Computed values

r2SCAN ΔSCF on r2SCAN+rVV10 geometries gives a surface Ta atom (bonded to 10 Ta, and to O of the adsorbate; level with the adsorbate-free surface's top heavy atom; one of 2 alike) beside reacted iPrOH (split into C3H7O (on Ta) and H (on Ta)) on bare Ta(110) (coverage 0.81 per nm²) (remark: other products may be lower) a core-level Ta 4f7/2 binding energy (from the Fermi level, calibrated to one measured line) of 22.05 eV, a core-level Ta 4f7/2 binding-energy shift (relative to the substrate's own line) of 0.48 eV, an initial-state part of the Ta 4f7/2 shift (relative to the substrate's own line) of 0.59 eV and a final-state (screening) part of the Ta 4f7/2 shift (relative to the substrate's own line) of -0.11 eV.